Calculated properties

Formula, Space group, Functional, Result
FeTiTaO₆, P4₂nm, DFT (PBE), ρ 6.30 g/cm3; signed distance to the hull of all other phases (positive above) 53 meV atom⁻¹; energy of cohesion 6.54 eV/atom
Si₁₆Sb₈As₃₀Te₉, P3̄, r²SCAN+rVV10, ρ 4.78 g/cm3; signed distance to the hull of all other phases (positive above) 38 meV atom⁻¹
PrOS, Cmce, DFT (PBE), ρ 5.44 g/cm3; signed distance to the hull of all other phases (positive above) 12 meV atom⁻¹
LaYNiMnO₆, R3, r2SCAN meta-GGA, ρ 6.48 g/cm3; signed distance to the hull of all other phases (positive above) 40 meV atom⁻¹; energy of cohesion 6.11 eV/atom
KNiPO₄·3H₂O, P3, r²SCAN+U+rVV10, ρ 2.98 g/cm3; signed distance to the hull of all other phases (positive above) 35 meV atom⁻¹
LiBa₂AlSi₂, P4̄m2, DFT (PBE), ρ 3.87 g/cm3; signed distance to the hull of all other phases (positive above) -12 meV atom⁻¹; energy of cohesion 3.38 eV/atom; N(EF) 0.15 per eV per atom
caesium platinide (Cs₂Pt), Pnma, r²SCAN+rVV10, ρ 6.77 g/cm3; signed distance to the hull of all other phases (positive above) 2 meV atom⁻¹; energy of cohesion 2.67 eV/atom
TlFe5Te8, P2, r²SCAN+rVV10, ρ 5.71 g/cm3; energy of cohesion 3.33 eV/atom; N(EF) 0.179 per eV per atom